Calculated properties

BaRuSb<sub>2</sub> (#63)
functional: r²SCAN+rVV10
shortest Ru–Sb distance: 2.54 Å
shortest Ba–Sb distance: 3.57 Å

C<sub>9</sub>H<sub>11</sub>AlO<sub>2</sub>Se (#2)
functional: r²SCAN+rVV10
shortest H–C distance: 1.08 Å
shortest C–O distance: 1.25 Å
shortest C–C bond length: 1.39 Å
shortest Al–O distance: 1.82 Å
shortest C–Se distance: 1.91 Å

Ba<sub>8</sub>AgGe<sub>2</sub> (#12)
functional: r2SCAN
shortest Ba–Ge distance: 3.30 Å
shortest Ba–Ag distance: 3.41 Å

Li<sub>3</sub>Pt<sub>2</sub>Ge<sub>2</sub> (#166)
functional: r2SCAN
shortest Pt–Ge distance: 2.48 Å
shortest Li–Pt distance: 2.71 Å
shortest Li–Li bond length: 2.73 Å

MnOCl3 (P42/mnm)
functional: r²SCAN+U+rVV10
shortest Mn–O distance: 1.81 Å
shortest Mn–Cl distance: 2.19 Å

TiAgAl (#63)
functional: r2SCAN
shortest Al–Al bond length: 2.77 Å
shortest Ti–Ti bond length: 2.79 Å
shortest Ag–Al distance: 2.80 Å

Sc<sub>4</sub>NS<sub>2</sub> (#65)
functional: r2SCAN
shortest Sc–N distance: 2.22 Å
shortest Sc–S distance: 2.50 Å

Cs<sub>4</sub>La<sub>3</sub>AcTe<sub>8</sub> (#166)
functional: r²SCAN+rVV10
shortest La–Te distance: 3.25 Å
shortest Ac–Te distance: 3.32 Å
shortest Cs–Te distance: 3.78 Å

RbNa<sub>2</sub>MnBr<sub>6</sub> (#1)
functional: r²SCAN+U+rVV10
shortest Mn–Br distance: 2.46 Å
shortest Na–Br distance: 2.77 Å
shortest Rb–Br distance: 3.41 Å

SrLa<sub>2</sub>Bi<sub>2</sub> (#127)
functional: r²SCAN+rVV10
shortest La–Bi distance: 3.34 Å
shortest Sr–Bi distance: 3.39 Å

CaNiPtSi<sub>2</sub> (#119)
functional: r2SCAN
shortest Ni–Si distance: 2.38 Å
shortest Pt–Si distance: 2.38 Å
shortest Ca–Si distance: 3.12 Å

AuAl (#62)
functional: r2SCAN
shortest Au–Al distance: 2.59 Å

CsBi<sub>3</sub>Se<sub>5</sub> (#62)
functional: r²SCAN+rVV10
shortest Bi–Se distance: 2.78 Å
shortest Cs–Se distance: 3.59 Å

NbZn<sub>3</sub>Al<sub>3</sub> (#166)
functional: r2SCAN
shortest Al–Al bond length: 2.73 Å
shortest Nb–Al distance: 2.73 Å
shortest Zn–Zn bond length: 2.73 Å

KCoAsO4 (R-3)
functional: r²SCAN+U
shortest As–O distance: 1.67 Å
shortest Co–O distance: 2.08 Å
shortest K–O distance: 2.63 Å

Mg<sub>3</sub>Ga<sub>3</sub>Sn (#176)
functional: r2SCAN
shortest Ga–Ga bond length: 2.82 Å
shortest Mg–Ga distance: 2.85 Å
shortest Mg–Sn distance: 3.06 Å

Tl<sub>4</sub>PbCl<sub>6</sub> (#167)
functional: r²SCAN+rVV10
shortest Pb–Cl distance: 2.86 Å
shortest Tl–Cl distance: 3.17 Å

Sc<sub>2</sub>Cr<sub>4</sub>Si<sub>5</sub> (#72)
functional: r2SCAN
shortest Si–Si bond length: 2.36 Å
shortest Cr–Si distance: 2.39 Å
shortest Cr–Cr bond length: 2.47 Å
shortest Sc–Si distance: 2.62 Å

Tl<sub>2</sub>PaNp<sub>2</sub>Se<sub>6</sub> (#12)
functional: r²SCAN+rVV10
shortest Pa–Se distance: 2.87 Å
shortest Np–Se distance: 2.93 Å
shortest Tl–Se distance: 3.29 Å

Hf<sub>2</sub>Ni<sub>2</sub>Ir<sub>4</sub>B (#139)
functional: r2SCAN
shortest Ni–B distance: 2.00 Å
shortest Ir–B distance: 2.06 Å
shortest Hf–Ir distance: 2.78 Å

yttrium(III) oxide (#61)
functional: r2SCAN
shortest Y–O distance: 2.22 Å

Ra<sub>2</sub>AmB<sub>6</sub>O<sub>12</sub> (#148)
functional: r2SCAN
shortest B–O distance: 1.32 Å
shortest Am–O distance: 2.52 Å
shortest Ra–O distance: 2.87 Å

C13H11CuN3O2S (P-1)
functional: r²SCAN+rVV10
shortest O–H distance: 0.97 Å
shortest C–H distance: 1.08 Å
shortest C–N distance: 1.17 Å
shortest C–C bond length: 1.36 Å
shortest C–S distance: 1.63 Å
shortest Cu–O distance: 1.97 Å

Ni2CrTi3(PO4)6 (R3)
functional: r²SCAN+U
shortest P–O distance: 1.50 Å
shortest Ti–O distance: 1.86 Å
shortest Cr–O distance: 1.93 Å
shortest Ni–O distance: 2.11 Å